| Crystal | Case | Theory | Remark | Mean bond length of F bound to 1 cation (at the surface) [Å] | Mean Bader charge of F bound to 1 cation (at the surface) [e] | Mean bond length of F bound to 2 cations (at the surface) [Å] | Mean Bader charge of F bound to 2 cations (at the surface) [e] | Mean bond length of F bound to 3 cations (at the surface) [Å] | Mean Bader charge of F bound to 3 cations (at the surface) [e] |
|---|---|---|---|---|---|---|---|---|---|
| a free-standing (011) film of 8 cation layers cut from monoclinic (P21/c) Hf0.5Zr0.5O2 | Hf and Zr in alternate planes, with 3 × (O replaced by 2 F) on each face per 38 Å² cell | r²SCAN+rVV10 | not checked against measurements | 1.88 | -0.65 | 2.16 | -0.74 | 2.25 | -0.78 |